Calculations on FeIn2O4 (space group I41/amd) with AM05 yield a D(E) averaged from about 0.4 eV below to about 0.4 eV above EF of 0.486 states/eV per atom, a spin polarization ratio near the Fermi energy of -95.06 % and a maximum local spin moment of 3.649 Bohr magnetons. With DFT-LDA, we obtain for a vanadium dopant on a silver site in delafossite silver gallium oxide (space group No. 166) (1 in 7) (remark: doubtful: it includes the strain energy of another functional's geometry) a ΔE_sub of 0.6 eV. Calculations on a N_i⁰ center in CaGe2NiRu (space group No. 119) (25-atom cell) with DFT-LDA yield a D(E) averaged from about 0.4 eV below to about 0.4 eV above EF of 0.452 states/eV per atom. Calculations on a (110) film of Zr2Al3 (about 9 Å thick ({210} on the underlying cubic axes), with Sn for the outermost Al) with HSE06 hybrid DFT yield a calculated bandgap of 0.0 eV. Calculations on an I_Br⁰ center in Br4Cs2I2Sn (space group No. 139) (36-atom cell, from the pure elements) with r2SCAN+D3(BJ)+SOC (remark: doubtful: it includes the strain energy of another functional's geometry) yield an E_form of 0.5 eV. With MS-PBEl, we obtain for a Sn_Al center (next to 12 Al) in Al7Ni (space group No. 225) (1 in 28) a D(E) averaged from about 0.4 eV below to about 0.4 eV above EF of 0.405 states/eV per atom. Calculations on SiO2 (space group Ibam) with DFT (PBEsol) yield an optical transition energy (median) of 12.74 eV. Calculations on S2SeZn3 (space group No. 36) with HSE12s yield a calculated bandgap of 3.0 eV. With DFT-LDA, we obtain for the (11-20) surface of SrCaAu2Sn2 (space group P-3m1) (4.8 Å film) (remark: doubtful: it includes the strain energy of another functional's geometry) a surface formation energy of 1.0 J/m2. Calculations on a Sn_Ga center (10-fold site) in Ga5Mo (space group No. 15) (1 in 30) with r2SCAN meta-GGA yield a ΔE_sub of 1.1 eV. With DFT (PBEsol), we obtain for the FeGaV2(110) surface (space group No. 40) (5.6 Å film) (remark: doubtful) a mean nearest-neighbor separation of 2.312 Å, a film thickness t from the outermost nuclear positions of 4.600 Å and a shortest nearest-neighbor distance of 2.107 Å. With r2SCAN meta-GGA, we obtain for the MoO8VW2(010) surface (space group No. 65) (10.2 Å film) (remark: doubtful) a D(E) averaged from about 0.2 eV below to about 0.2 eV above EF of 0.230 states/eV per atom, a spin polarization ratio near the Fermi energy of -31.87 % and a maximum local spin moment of 1.701 Bohr magnetons. With mBJ, we obtain for FO7SbTa2 (space group No. 65) an electron effective mass m* of 0.36 m₀. Calculations on the AlAuS2(110) surface (space group No. 13) (12.6 Å film) with DFT-LDA yield an ionization energy of 6.0 eV. Calculations on the Au2CaMg4(001) surface (space group No. 136) (6.7 Å film) with DFT (PBEsol) yield a calculated bandgap of 0.0 eV. Calculations on the (100) surface of Y2HfGa2 (space group P4/mbm) (14.5 Å film) with HSE12s (remark: doubtful: it includes the strain energy of another functional's geometry) yield a surface formation energy of 1.8 J/m2. With r2SCAN meta-GGA, we obtain for Sb3Sc2Y3 (space group No. 193) a D(E) averaged from about 0.4 eV below to about 0.4 eV above EF of 0.763 states/eV per atom. With HSE06 hybrid DFT, we obtain for a Pb_Si center (5-fold site) in Mg5Si3 (space group No. 140) (16.7% Pb) a D(E) averaged from about 0.4 eV below to about 0.4 eV above EF of 0.276 states/eV per atom. Calculations on Co6Ge4Hf (space group No. 187) with HSE06 hybrid DFT yield a D(E) averaged from about 0.4 eV below to about 0.4 eV above EF of 0.293 states/eV per atom. Calculations on BaO3Sn2 (space group No. 15) with r2SCAN meta-GGA yield a cell parameter a of 5.692 Å, a b of 10.83 Å and a lattice constant c of 8.148 Å. Calculations on a Te_Sb center (site 3 of 4) in ordered GaAs0.375Sb0.625 (space group No. 38) (1 in 10) with HSE06 hybrid DFT yield a calculated largest spacing between adjacent energy levels near the Fermi level of 0.546 eV and a calculated energy of the lowest unoccupied state relative to the highest occupied state of 0.000 eV. With DFT (PBEsol), we obtain for a neutral Ga vacancy (next to 4 Sb) in In5Ga2AsSb6 (space group Cm) (42-atom cell) (remark: doubtful: the moment doesn't fit the electron count, so bands are partly filled on this k-mesh) a calculated energy of the lowest unoccupied state relative to the highest occupied state of 0.000 eV. With HSE06 hybrid DFT, we obtain for Ag3PTe2S2 (space group Pc) (remark: doubtful: the cell and its end members may not have kept one structure) an alloy formation enthalpy from the Pmn21 parent compounds Ag3PS4 and Ag3PTe4 of 17.13 meV per atom. Calculations on a Pt_Zn⁰ center in AlPtZn2 (space group No. 194) (32-atom cell) with r2SCAN meta-GGA yield an average outward breathing displacement of the defect's nearest neighbours of -0.039 Å and a maximum host-atom displacement of 0.286 Å.